ordered MoS0.5Se0.5Te (Pm), neutral Te vacancy defect (site 1 of 2), 36-atom cell by r2SCAN+rVV10 → average displacement of first-nearest-neighbor atoms away from the defect site -0.048 Å, displacement d_max of the most displaced host atom 0.157 Å
intermetallic Ti6GaSn2 (P31m), neutral Sn vacancy defect, 27-atom cell by r²SCAN → average displacement of first-nearest-neighbor atoms away from the defect site -0.061 Å, displacement d_max of the most displaced host atom 0.249 Å
Pb4S3Te (Cm), neutral S vacancy (4-fold site), 32-atom cell by r2SCAN+rVV10 → average displacement of first-nearest-neighbor atoms away from the defect site -0.178 Å, displacement d_max of the most displaced host atom 0.356 Å
TaAgS2 (tantalum silver sulfide) (P63/mmc), neutral Ta vacancy defect, 32-atom cell by r²SCAN → average displacement of first-nearest-neighbor atoms away from the defect site -0.026 Å, displacement d_max of the most displaced host atom 0.146 Å
Zr6Pb2O (zirconium lead oxide) (P4/mnc), neutral Pb vacancy defect, 36-atom cell by r²SCAN → average displacement of first-nearest-neighbor atoms away from the defect site -0.022 Å, displacement d_max of the most displaced host atom 0.107 Å
SnGe5Si8 (Cm), neutral Si vacancy defect (site 4 of 8), 42-atom cell by r²SCAN → average displacement of first-nearest-neighbor atoms away from the defect site -0.217 Å, displacement d_max of the most displaced host atom 0.401 Å
VNi6Si (vanadium nickel silicide) (P4/mmm), neutral vanadium-on-Ni antisite (next to 8 Ni, 2 Si and 2 V), 32-atom cell by r²SCAN → average displacement of first-nearest-neighbor atoms away from the defect site 0.028 Å, displacement d_max of the most displaced host atom 0.056 Å
InAl5Sb6 (Pm), neutral Al vacancy (site 5 of 5), 24-atom cell by r²SCAN → average displacement of first-nearest-neighbor atoms away from the defect site -0.111 Å, displacement d_max of the most displaced host atom 0.202 Å
TaTe5 (tantalum telluride) (Cmcm), neutral Ta-on-Te antisite (2-fold site), 36-atom cell by r2SCAN+D3(BJ) → average displacement of first-nearest-neighbor atoms away from the defect site -0.094 Å, displacement d_max of the most displaced host atom 0.597 Å
Si4C (C2/m), neutral Si vacancy defect (site 2 of 4), 30-atom cell by r²SCAN → average displacement of first-nearest-neighbor atoms away from the defect site 0.367 Å, displacement d_max of the most displaced host atom 0.652 Å
PtPd5Ag4 (P4/mmm), neutral Pt vacancy, 40-atom cell by r²SCAN → average displacement of first-nearest-neighbor atoms away from the defect site -0.063 Å, displacement d_max of the most displaced host atom 0.105 Å
intermetallic Zr4NiCu (P4/mcc), neutral Zr vacancy defect, 24-atom cell by r²SCAN → average displacement of first-nearest-neighbor atoms away from the defect site -0.091 Å, displacement d_max of the most displaced host atom 1.237 Å